First-principles data

HSE06 predicts that a (010)-oriented Sc5ZrP6 surface (C2/m, monoclinic) (11.1 Å film) has a computed band gap of 0.00 eV.
r²SCAN+rVV10 predicts that MgCuIn4 (I4/mcm, tetragonal) has a density of states within about 0.4 eV of the Fermi level of 0.270 states/eV per atom.
r²SCAN+D3(BJ)-ATM gives a Nb(Zr) center in Zr2V3W (R-3m, rhombohedral) (25% Nb) a density of states within about 0.4 eV of the Fermi level of 1.273 states/eV per atom.
BEEF-vdW predicts that a Mo(Ga) center in SC16 gallium monoarsenide (Pa-3, cubic) (1 in 16) (remark: doubtful: it includes the strain energy of another functional's geometry) has a substitution energy of 2.14 eV.